We ran RPBE on the (001) surface of Mg3Pd4P (space group P4/nmm, no. 129) and found that its DFT-RPBE adsorption energy E_ads of H is 0.10 eV.
We ran r2SCAN+U on MnTiO4 (space group P4/m, no. 83) and found that its mass density is 3.81 g/cm3 and its energy above the convex hull of competing phases is 52 meV atom⁻¹.